Computed values

magnesium scandium selenide (MgSc2Se4) (space group No. 166) / PET-OMAD-S+D3(BJ) (machine-learned potential) (remark: without LO-TO splitting) / ω_max(Γ): 363 cm^-1
hcp iron (space group No. 194), applied [0001]–[1-100] shear of +0.75% / r²SCAN (remark: without LO-TO splitting) / ω_max(Γ): 338 cm^-1
NaTbO2 (space group I41/amd), +1% biaxial strain in the (001) plane, other dimensions held / PBEsol (remark: without LO-TO splitting) / ω_max(Γ): 393 cm^-1
CdZn3Be2Se2Te4 (space group No. 5), [100] axis strained uniaxially by -1% / r²SCAN (remark: without LO-TO splitting) / ω_max(Γ): 460 cm^-1